DFT results

## substitutional N on the O site in amorphous In-Zn-O (In:Zn = 1:2), avg. over sites
HSE06 (relaxed in HSE06) results
remark: a learned potential made the glass; not checked against measurements, and a related check on crystals missed; the RPA puts such levels lower in energy
transition level below conduction band (+1/-1): 0.51 eV

## InGaZnO4 in the amorphous phase, O atom (bonded to 2 In and 1 Zn; 3.72 Å from the defect) at an O vacancy holding one H (charge +1; as H on metal; the missing O was bonded to 1 In, 1 Ga and 1 Zn; nearest metals Ga at 2.0 Å, Zn at 2.0 Å, In at 2.5 Å, Zn at 3.2 Å and In at 3.4 Å)
r2SCAN meta-GGA results
remark: such values missed their lab check; a learned potential made the glass
quadrupole coupling C_Q of ¹⁷O: 4.95 MHz
field-gradient asymmetry η: 0.34

## Si dangling bond (backed by one Ge, one O and one Si) near the interface of HfO2/SiO2 on Si0.75Ge0.25(001) strained to Si, 0.6 Å into the Si0.75Ge0.25 from interface 1, the upper (001) face of Si0.75Ge0.25 against SiO2, total charge 0, reaction: Si-H → H in one of that atom's back bonds
RPBE results
remark: one path at one site in one model; the same calculation in HSE06 missed its lab check
forward barrier: 2.00 eV

## reaction Ta(CH3O)N* → TaN* + CH3O* on N-terminated ε-TaN(10-11)
rev-vdW-DF2 results
remark: this method puts whole depositions too far uphill
reaction energy (each species adsorbed separately): 0.09 eV

## diamond-cubic germanium [#227], point defect Ge_i, at the measured lattice, charge +1, spin 1/2, about Cs symmetry, nucleus: Ge with 4 Ge at 2.44 to 2.46 Å, 3.39 Å from the atom with the most spin, mean of 2 alike
HSE06 hybrid DFT results
remark: this charge is never the stable one; the isotropic part lacks core polarization
isotropic ⁷³Ge hyperfine coupling a: -9.74 MHz
axial ⁷³Ge hyperfine coupling b (A∥ = a + 2b): -0.33 MHz

## clean molybdenum (110) surface, reaction RuCpEt(CO)2 → Ru(C5H5)(CO)2* + Et* (RuCpEt(CO)2 = dicarbonyl(cyclopentadienyl)(ethyl)ruthenium), A = 1.12 nm², P = 10 Pa
transition-state theory on optB88-vdW//r2SCAN+rVV10 results
remark: r2SCAN+rVV10 missed its lab check on sticking probabilities; with estimated vibrations
log10 of the rate constant of the reaction from the adsorbed state in s⁻¹ (250 °C): 8.5

## α-PbO2-type TiO2 with 1 Be for Ti and 1 O vacancy in 8 formula units, lowest arrangement found, stress-free
r2SCAN+rVV10 results
remark: this method missed its lab check; the α-PbO2-type cell is partly reconstructed; these methods wrongly put other TiO2 phases below rutile; the α-PbO2-type cell's phonons weren't tested
energy relative to the rutile phase: -13.0 meV per formula unit

## Si(100)-(2×1):Cl with one Cl on each dimer atom, etch step (*Ge)2(*GeCl)SiCl + Cl(g) → (*Ge)2SiCl2 + *GeCl• (Cl• breaking the Si-Ge dimer bond, from the Si side; Ge in place of three of the site's Si neighbours), 1.18 nm² supercell
r2SCAN+rVV10 results
remark: without the halogen atom's spin-orbit coupling
zero-point correction to the adsorption energy before reaction: 0.01 eV

## Al(C2H5)2Cl adsorbed on Al-terminated Al3Ti(110)
RPBE//rev-vdW-DF2 results
remark: the same calculation in rev-vdW-DF2 missed its lab check; some starts fell apart, so it may be short-lived
adsorption energy (negative if bound): -0.24 eV
formation energy (against Al(s), CH4(g), HCl(g) and H2(g)): 1.90 eV

## Zn and Hf co-doped wurtzite Al0.67Sc0.33N (2.08% and 2.08% of cation sites, respectively), fully relaxed, single Al30Sc16HfZnN48 SQS, single domain
r2SCAN meta-GGA results
remark: the same calculation in r2SCAN+rVV10 missed its lab check
piezoelectric constant d33: 22.4 pm/V
piezoelectric constant d31: -8.0 pm/V
piezoelectric constant d15: -2.3 pm/V
piezoelectric constant d33,f of a clamped film (along c): 12.18 pm/V

## clean ruthenium (0001) surface, reaction Mo(MeCp)(CO)2(NO) → Mo(MeCp)(CO)2* + NO* (Mo(MeCp)(CO)2(NO) = dicarbonyl(methylcyclopentadienyl)(nitrosyl)molybdenum), surface cell area 1.01 nm²
rev-vdW-DF2//r2SCAN+rVV10 results
remark: not checked against measurements
reaction energy (from the separated reactants to the adsorbed products): -3.87 eV

## orthorhombic tantalum(V) nitride, point defect Zn_Ta, occupying 8f with 6 N neighbours at an average 2.09 Å
r2SCAN with HSE06 band edges results
zero phonon line (electron capture at charge +1): 1.30 eV
relaxation energy (electron capture at charge +1): 0.70 eV
mean phonon energy (electron capture at charge +1): 91 meV
classical barrier to nonradiative capture (electron capture at charge +1): 0.13 eV

## YIrSi3 [I4mm], r2SCAN structure
DFT (PBEsol) results
product ρλ of resistivity and mean free path (constant mean free path, along a): 20.8 ×10⁻¹⁶ Ω m²
product ρλ of resistivity and mean free path (constant mean free path, along c): 19.1 ×10⁻¹⁶ Ω m²
product ρλ of resistivity and mean free path (constant mean free path, from the conductivity's mean over directions): 20.2 ×10⁻¹⁶ Ω m²

## single interstitial K atom in a-Zr2Al2O7, q = +1, average of the lowest-energy sites of the cells
r2SCAN meta-GGA results
remark: this method missed its lab check; a learned potential made the glass
distance from K to its nearest atom: 2.46 Å

## isolated neutral Mg–As atom pair, lowest state found, V(r)/(Z_1Z_2e²/4πε_0r)
scalar-relativistic r2SCAN results
remark: not checked against measurements
screening function (1.1 Å apart): 0.00843
screening function (1.2 Å apart): 0.00635
screening function (1.3 Å apart): 0.00483
screening function (1.4 Å apart): 0.00368
screening function (1.5 Å apart): 0.00278
screening function (1.6 Å apart): 0.00199

## non-crystalline In–Ga–Zn oxide with [In]:[Ga]:[Zn] = 1:1:4, O atom (neighbours Zn at 1.92 Å (which has 4 O), Zn at 1.96 Å (4 O), Zn at 1.97 Å (4 O), Zn at 2.03 Å (4 O)), defect-free quenched configuration #4, spectral broadening 1 eV, measured ZnO peak used as the energy calibration standard
r2SCAN with a full core hole results
remark: such values missed their lab check; a learned potential made the glass
onset of the O K-edge absorption (where the cross-section reaches 0.25 Mb): 532.47 eV
centroid of the O K-edge absorption (over 528 to 548 eV): 538.74 eV
peak energy of the O K-edge absorption (1st of 2 peaks): 535.5 eV
peak energy of the O K-edge absorption (2nd of 2 peaks): 537.1 eV

## GaN(0001), with OH on three in four of the top Ga atoms and H2O on the rest, etch step *Ga + *OH + HCl(g) → *Ga-Cl + H2O(g) (HCl turning OH into H2O), 1.05 nm² cell
rev-vdW-DF2//r2SCAN+rVV10 results
remark: not checked against measurements; a higher saddle may lie on the way; other bonds change too; the polar slab has an unscreened field; the saddle covers only a later part of the step; the saddle covers only part of the step; the saddle may be that of another motion; the surface is metastable, as it has a lower form
reverse barrier (from the adsorbed products): 0.09 eV

## the gas-phase silylation MoCl5 + SiHCl3 → Mo(SiCl3)Cl4 + HCl
ωB97X-D3(BJ) results
Mo-Si distance (new bond in the first product): 2.50 Å
Mo-Si Mayer bond order (new bond in the first product): 0.90
Hirshfeld charge on the Mo in the first product: 0.51 e
H-Cl distance (new bond in the second product): 1.28 Å
H-Cl Mayer bond order (new bond in the second product): 0.99

## the reaction chain-C6* → CCCCC* + C* on Al/Ni-terminated NiAl(110), chain-C6: a chain of bare carbon atoms
harmonic transition-state theory on optB88-vdW//rev-vdW-DF2 results
remark: the same calculation in rev-vdW-DF2 missed its lab check on barriers
log10 of the forward rate constant in s⁻¹ (200 °C): -3.0
log10 of the forward rate constant in s⁻¹ (300 °C): -0.4
log10 of the forward rate constant in s⁻¹ (400 °C): 1.4
log10 of the backward rate constant in s⁻¹ (300 °C, per site at unit coverages): 1.0

## a shorted capacitor of wurtzite Al0.75Sc0.25N (0001) between Ti-ended TiB2(0001) electrodes, 8 cation planes thick, ordered alloy with zigzag chains of the rarer cation, AlB2-type TiB2 strained to fit the film, abrupt single-domain model
LDA on r2SCAN+rVV10 geometries results
remark: not checked against measurements; the electrode is strained by up to 6.8%
out-of-plane electric field in the film (negative if it opposes the polarization): 2.0 MV/cm

## SiO2 (amorphous, 4.1 surface OH per nm²), C atom (in C2H6NSn; bonded to 3 H and N; one of 2 alike) of the adsorbed product of the step O-H* + (O)2Sn(NMe2)2* → (O)3Sn(NMe2)* + HNMe2 (earlier: Sn(NMe2)4 binds at O-H and loses NMe2 as HNMe2, then the grafted group loses NMe2 as HNMe2 to another O-H), surface coverage 0.69 nm⁻²
r2SCAN on r2SCAN+rVV10 geometries results
remark: one small patch, and a learned potential made the glass; the surface is metastable, as it has a lower form; the product may have lower forms
Bader charge of C (ground state): 0.36 e
Bader charge of C (with the core hole, counting its charge): -0.78 e
adsorbate's gain of Bader electrons with the core hole (which overstates the charge transfer): 0.16
range of the initial-state C 1s shifts over the like atoms (highest less lowest): 0.19 eV

## Al2O3 glass, one Ne atom, bottleneck of one cell, ring = 5 Al + 5 O, d(bottleneck center–nearest atom) = 1.81 Å in the unperturbed host, guest–host d_min = 2.13 Å for Ne···O
transition-state theory on r2SCAN+rVV10 results
remark: not checked against measurements; a learned potential made the glass; bonds of the glass change; uncertain by an order of magnitude or more; a real film may be far more permeable
log10 of the permeability in mol/(m s Pa) (that cell's, dilute gas, 25 °C): -59.8
log10 of the permeability in mol/(m s Pa) (that cell's, dilute gas, 200 °C): -42.9
log10 of the permeability in mol/(m s Pa) (that cell's, dilute gas, 400 °C): -34.3

## non-crystalline In–Ga–Zn oxide with [In]:[Ga]:[Zn] = 10:1:1, O atom (bonded to 3 In and 1 Zn at 1.99 to 2.23 Å), pristine structure from quench run 4
HSE06 on r2SCAN geometries results
remark: such values missed their lab check; a learned potential made the glass
quadrupole coupling C_Q of ¹⁷O: -2.96 MHz

## the gas-phase dissociative electron attachment e⁻ + SbFBr → SbBr + F⁻
CCSD(T)//ωB97X-D3(BJ) results
remark: not checked against measurements
thermochemical threshold energy at 0 K: 0.96 eV

## non-crystalline In–Ga–Zn oxide with [In]:[Ga]:[Zn] = 2:1:2, O atom (of a hydroxyl; neighbours Zn at 1.93 Å (which has 4 O), Zn at 2.07 Å (4 O), In at 2.43 Å (5 O); H at 0.979 Å; 0.98 Å from the defect) at interstitial H (charge +1; as a hydroxyl; nearest metals Zn at 2.4 Å, Zn at 2.5 Å, In at 2.8 Å, Ga at 3.0 Å and In at 3.1 Å)
r2SCAN with half a core hole results
remark: such values missed their lab check; a learned potential made the glass
shift of the onset of the O K-edge absorption (relative to the same atom without the defect): 2.16 eV
shift of the centroid of the O K-edge absorption (relative to the same atom without the defect): 1.21 eV

## wurtzite Al0.83Sc0.17N alloyed with Lu at 16.7% of the cation sites, fully relaxed, single Al32Sc8Lu8N48 SQS, single domain
HSE06 hybrid DFT results
remark: not checked against measurements
piezoelectric constant e33: 2.29 C/m²
piezoelectric constant e31: -0.71 C/m²
piezoelectric constant e15: -0.28 C/m²
piezoelectric constant e31,f of a clamped film: -2.05 C/m²

## substitutional vanadium at the Hf site in free-standing monolayer 1T-HfS2
rev-vdW-DF2 results
remark: a lower bound, as the guest's own compounds aren't counted; not checked against measurements
formation energy when neutral (Hf-rich, with V from bcc V): 2.90 eV
formation energy when neutral (S-rich, with V from bcc V): -1.82 eV

## F-43m 3C-SiC with 1.56% P occupancy of the Si site (7.6×10²⁰ cm⁻³), periodic dopants in charge state q = 0, undoped lattice parameters from r2SCAN
r2SCAN meta-GGA results
remark: not checked against measurements
mean linear lattice strain if the cell were freed: -0.071 %
linear lattice strain per dopant density: -0.94 Å³
calculated change in the band gap from the dopants' lattice strain alone: -0.001 eV

## pseudomorphic Ti on bare TiN(111), ending in Ti, 1 atomic layer
r2SCAN+rVV10 results
remark: the slab's magnetism may be an artefact
work function: 4.05 eV
shortest distance from the first layer to substrate Ti: 2.86 Å
magnitude of the top layer's Hirshfeld spin moment per atom: 1.58 μB
top layer's d-band centre relative to the Fermi level: 1.26 eV

## Ta2AlC MAX phase [#194], geometry optimized at the r²SCAN level
r2SCAN + Boltzmann transport with a constant relaxation time results
remark: this method missed its lab check on Hall coefficients for a constant mean free path; so anisotropic that a polycrystal's value can lie far from the mean
ordinary weak-field Hall coefficient at 295 K (negative if electron-like) (field along a): -4.26 ×10⁻¹⁰ m³/C
ordinary weak-field Hall coefficient at 295 K (negative if electron-like) (field along c): -0.426 ×10⁻¹⁰ m³/C
ordinary weak-field Hall coefficient at 295 K (negative if electron-like) (averaged over directions): -2.98 ×10⁻¹⁰ m³/C

## gaseous MoBr3⁻, anion of: molybdenum tribromide
ωB97M-V//ωB97X-D3(BJ) results
ground-state spin multiplicity: 5

## non-crystalline In–Ga–Zn oxide with [In]:[Ga]:[Zn] = 2:2:1, O atom (bonded to 2 In and 1 Zn; 2.39 Å from the defect) at interstitial H (charge +1; as a hydroxyl; nearest metals Ga at 2.4 Å, In at 2.6 Å, In at 2.7 Å, In at 3.0 Å and Ga at 3.3 Å)
r2SCAN meta-GGA results
remark: such values missed their lab check; a learned potential made the glass; includes a lasting rearrangement of the glass
quadrupole coupling C_Q of ¹⁷O: 6.04 MHz
field-gradient asymmetry η: 0.50